1. PbCdSSe (11-20) (R3m, no. 160), 6.3 Å film: r2SCAN+rVV10 surface energy σ 0.4 J m-2
2. Mg<sub>4</sub>Ni<sub>3</sub> intermetallic (C2/m, no. 12), (001)-oriented surface, 10.7 Å film: AM05 (remark: doubtful: it includes the strain energy of another functional's geometry) surface energy σ 1.1 J m-2
3. Heusler Ni<sub>2</sub>MnSn (110), 8.6 Å film: DFT (PBE) surface energy σ 1.2 J m-2
4. laurite (RuS<sub>2</sub>), (001)-oriented surface, 5.6 Å film: DFT (PBEsol) surface energy σ 1.4 J m-2
5. Si<sub>2</sub>CGe (11-20) (P3m1, no. 156), 5.2 Å film: DFT (PBE) surface energy σ 0.6 J m-2
6. AgAl intermetallic (R-3m, no. 166), (10-11)-oriented surface, 7.7 Å film: PET-OMat-S (machine-learned potential) surface energy σ 0.8 J m-2
7. TiRuNiAl intermetallic (P4mm, no. 99), (110)-oriented surface, 8.6 Å film: DFT (r2SCAN) (remark: doubtful: it includes the strain energy of another functional's geometry) surface energy σ 2.0 J m-2
8. fcc Ir (Fm-3m), (001) surface, 5.8 Å film: DFT (PBE) surface energy σ 2.8 J m-2